{"formula": "amorphous SiO2 with 4.1 F atoms/nm²", "case": "band of the Si-F stretch of F bonded to Si (mixed with the motion of the slab's own bonds; 4 modes per cell), cell area 1.5 nm²", "xc": "PBEsol", "remark": "one small patch, and a learned potential made the glass", "mean length of the stretching bonds [Å]": 1.580}
{"formula": "adsorbate-free Si(001)-(2x1)", "case": "band of the Sb-H stretch of SbH2 bonded to Si (the lower in wavenumber of 2 such; one mode per cell) at the reacting site after the step SbH3(g) → SbH2* + H* (at the two atoms of one dimer (bare Si and bare Si)), cell area 2.4 nm²", "xc": "r2SCAN+rVV10", "remark": "the product may have lower forms", "mean length of the stretching bonds [Å]": 1.729, "Cartesian force constant between the bond's two atoms (along the bond) [eV/Å²]": 12.7}